PET-OMAD-S (machine-learned potential) predicts that tetragonal SrPbCr₂O₈ (I4̄m2, #119) (remark: without LO-TO splitting) has a highest zone-center phonon of 885 cm⁻¹.